Calculated properties

Q: What does MS1 give for a (0001)-oriented slab of Rh₂Pd₃ (around 11 Å thick, {111} surface in the parent cubic setting, substitutional Ru on the outermost Rh sites)?
A: The E_vac − E_F is 5.30 eV.

Task: estimate the mBEEF result for the (100) surface of Ca2LaIr (Pnma) (3.8 Å film).
Answer: E_vac − E_F 2.71 eV

Task: estimate the r2SCAN+SOC result for SrScSn(100) (No. 129) (d_slab = 11.9 Å).
Answer: E_vac − E_F 3.28 eV

Task: estimate the PBEsol+D3(BJ) result for a (110)-oriented slab of Sr₂MgZn (~8 Å thick).
Answer: E_vac − E_F 2.90 eV

Task: estimate the r2SCAN result for MgY₂Sc(110) (No. 99) (d_slab = 12.4 Å).
Answer: E_vac − E_F 3.18 eV

Task: estimate the TM result for MoAl(001) (No. 227) (d_slab = 4.6 Å).
Answer: E_vac − E_F 4.04 eV

Q: What does PBEsol give for the (110) surface of VRhSb (F-43m) (8.5 Å film)?
A: The E_vac − E_F is 4.56 eV.

Q: What does WC give for the (010) surface of CrZrTaC3 (Imm2) (4.5 Å film)?
A: The E_vac − E_F is 3.49 eV.

Q: What does HSE06 give for neutral selenium on the copper site (SeCu) in a sheet of Cu₂Sb₂Se₅ (36-atom host supercell) (remark: doubtful)?
A: The E_vac − E_F is 5.86 eV.

Task: estimate the r2SCAN result for a (11-20)-oriented slab of BaMgAu₂ (about 14 Å thick, orientation given in the ordered crystal's axes, with silver in place of the outermost gold).
Answer: E_vac − E_F 3.12 eV

Task: estimate the r2SCAN result for Heusler MnFe₂Ge(110) (d_slab = 6.0 Å) (remark: doubtful).
Answer: E_vac − E_F 4.54 eV

Task: estimate the LDA result for the (100) surface of Rh3Al (I4/mmm) (7.6 Å film).
Answer: E_vac − E_F 4.95 eV

Task: estimate the r2SCAN result for the (101) surface of Ti5Sb3 (I4/mcm) (7.2 Å film).
Answer: E_vac − E_F 3.98 eV

Q: What does r2SCAN give for WRhNi₆(100) (No. 139) (d_slab = 9.1 Å) (remark: doubtful)?
A: The E_vac − E_F is 4.80 eV.

Task: estimate the HSE06 result for Zr₂Nb₂CN₃(11-20) (No. 160) (d_slab = 7.9 Å).
Answer: E_vac − E_F 3.02 eV

Q: What does r2SCAN give for the (10-10) surface of Ba7Sr4Ca (P-3m1) (11.7 Å film)?
A: The E_vac − E_F is 2.41 eV.

Task: estimate the optB88-vdW result for the (001) surface of ZrVSe4 (P21) (13.1 Å film).
Answer: E_vac − E_F 4.48 eV

Q: What does SOGGA give for TaRhAl₂(110) (No. 123) (d_slab = 8.3 Å)?
A: The E_vac − E_F is 4.41 eV.

Task: estimate the rVV10 result for a nanosheet of WReS₃Se (No. 8) (layer count 3) (remark: doubtful).
Answer: E_vac − E_F 4.24 eV

Q: What does PBEsol give for a tungsten-for-tantalum substitution (WTa) in a sheet of TaMoS₂Te₂ (1 out of 6) (remark: doubtful)?
A: The E_vac − E_F is 4.82 eV.

Task: estimate the r2SCAN result for Ba₃Pd₄Zn₄(100) (No. 217) (d_slab = 7.9 Å).
Answer: E_vac − E_F 3.70 eV

Task: estimate the WC result for La₄Br₅Cl(010) (No. 12) (d_slab = 8.0 Å).
Answer: E_vac − E_F 2.33 eV

Q: What does r2SCAN+rVV10 give for Zr₂Ni₃CuGa₂(11-20) (No. 156) (d_slab = 10.2 Å)?
A: The E_vac − E_F is 4.44 eV.

Task: estimate the r2SCAN result for CoV(110) (No. 221) (d_slab = 8.1 Å) (remark: doubtful).
Answer: E_vac − E_F 4.37 eV

Task: estimate the PBEsol result for Ni₆Ge₂Si(10-10) (No. 189) (d_slab = 16.7 Å).
Answer: E_vac − E_F 4.94 eV

Task: estimate the r2SCAN result for a (11-20)-oriented slab of GdB₂ (~8 Å thick, outermost Gd replaced by Y).
Answer: E_vac − E_F 2.97 eV

Task: estimate the r2SCAN+SOC result for V₄Pd₅(001) (No. 139) (d_slab = 3.7 Å).
Answer: E_vac − E_F 4.43 eV

Q: What does r2SCAN+D3(BJ) give for BaPtBi₃(010) (No. 31) (d_slab = 19.6 Å)?
A: The E_vac − E_F is 3.18 eV.

Task: estimate the mBEEF result for the (10-10) surface of SrMgGa4 (P6/mmm) (11.8 Å film).
Answer: E_vac − E_F 4.25 eV

Task: estimate the PBEsol result for Pd₅Se(100) (No. 12) (d_slab = 7.7 Å).
Answer: E_vac − E_F 4.89 eV

Q: What does HSE06 give for Nb₃Si₂(101) (No. 127) (d_slab = 6.2 Å)?
A: The E_vac − E_F is 3.78 eV.

Task: estimate the r2SCAN result for a (101)-oriented slab of Ta₅W₄Zn (t_film ≈ 13 Å, surface ∥ parent {510}_cubic).
Answer: E_vac − E_F 3.95 eV